Simulation summary

Q: What does r2SCAN+rVV10 give for a two-dimensional structure of MgGe$_{2}$I$_{6}$ (C2/m, no. 12) (1-layer slab)?
A: The cleaving energy is 0.20 J/m^2.

Task: estimate the DFT (PBEsol) result for a (11-20) slab of IrCo$_{2}$NiGa$_{4}$ (R-3m, no. 166) (t$_{film}$ = 4.1 Å).
Answer: specific surface energy 1.64 J/m^2